First-principles data

1. CsK5As2 (cesium potassium arsenide) in P3m1: PET-OMAD-S (machine-learned potential) frequency of the lowest Γ-point optical mode (negative values denote imaginary frequencies) 44.72 cm-1
2. Cd2HgZnS4 (cadmium mercury zinc sulfide) in Cm: r²SCAN hole effective mass m_h* harmonically averaged over directions 0.385 m_e, E_rel (reference: Pm ordering, 62% unlike pairs) -5.602 meV/atom
3. MnRu5 intermetallic in Amm2, on the lattice of MnFe5: r²SCAN calculated E_g 0.00 eV
4. AgCdAsS4 in I-4: EV93 electron effective mass m* 0.44 m_e
5. Ru3Te2 in R32: WC (remark: doubtful: it includes the strain energy of another functional's geometry) formation energy 0.35 eV per atom
6. Ca4As2ClI in R-3m, R-3m order with 20% unlike pairs: r²SCAN atomic volume 29.7 A^3/atom
7. BiMnO3 (bismuth manganese oxide) in R3m: MS-B86bl (remark: doubtful: it includes the strain energy of another functional's geometry) formation energy -1.33 eV per atom
8. Rb2SnBr2I2 in I4/mmm: r²SCAN bulk modulus 15 GPa
9. Mg2CdSn3O6 (magnesium cadmium tin oxide) in Cm, +4.5% shear strain between [100] and [010]: r²SCAN+D3(BJ) calculated smallest direct gap 2.079 eV
10. InGaPSb in R3m, +3% uniaxial strain along [11-20]: HSE calculated E_g 0.00 eV
11. In4SiS4 in Cc: mBEEF (remark: doubtful) electron effective mass m* 0.26 m_e
12. Sc5Co4Ga in P4/mmm: SevenNet-l3i5 (machine-learned potential) frequency of the lowest Γ-point optical mode (negative values denote imaginary frequencies) 39.82 cm-1
13. HfZrNi4 intermetallic in P-3m1: PBEsol+DMFT maximum long-time d-shell magnetic moment in the paramagnetic phase 0.069 μB, instantaneous d-shell moment (maximum over sites) 1.049 μB, effective mass enhancement 1.235
14. Mg2NiAl intermetallic in P63/mmc: GGA-PBEsol electronic DOS in a window of about ±0.2 eV centered on the Fermi energy 0.351 states/eV per atom
15. Ir3Si in I4/mcm, -1% biaxial strain in the (110) plane: r²SCAN lattice parameter along the a axis 5.250 Å, c 7.914 Å, crystal density 18.41 g/cm³, ⟨d_NN⟩ 2.460 Å, minimum first-shell coordination distance d_min of Ir 2.404 Å, largest Ir–ligand distance in the first coordination shell 3.089 Å [expt.: unstrained Ir3Si (I4/mcm): density 18.511 g/cm³ (X-ray); unstrained Ir3Si (U3Si type, I4/mcm): a = 5.22, c = 7.95 Å]
16. Mg2Hg2SSe3 in R3m, -1.5% uniaxial strain along [1-100]: r²SCAN atomic volume 26.8 A^3/atom
17. CaCe3Se4 (calcium cerium selenide) in Cmmm: r²SCAN magnetic moment 0.51 μ_B/atom
18. YAlCl6 (yttrium aluminum chloride) in C2: rev-vdW-DF2 formation energy -2.07 eV per atom
19. Ti4CoNi3 intermetallic in Cm, Cm order with 50% unlike pairs: GGA-PBEsol calculated E_g 0.00 eV
20. Hf4Ga3Al intermetallic in Pmm2: GGA-PBEsol frequency of the lowest Γ-point optical mode (negative values denote imaginary frequencies) 51.28 cm-1
21. KRuO3 (potassium ruthenium oxide) in P21/c: vdW-DF (remark: doubtful: it includes the strain energy of another functional's geometry) formation energy -1.49 eV per atom
22. Na3LiO4 (sodium lithium oxide) in Amm2: r²SCAN+D4 (remark: doubtful: it relaxed to a cell whose proportions differ from the given one's by over 8%) formation energy -1.25 eV per atom
23. PbSiGe2 in Amm2, -1.6% uniaxial strain along [100]: PET-OMat-S (machine-learned potential) strain energy E_s 1.378 meV/atom, applied uniaxial stress (σ > 0 for tension) -0.999 GPa
24. Cd4SnSe2Te3 in Imm2: PET-OMAD-S (machine-learned potential) frequency of the lowest Γ-point optical mode (negative values denote imaginary frequencies) 21.54 cm-1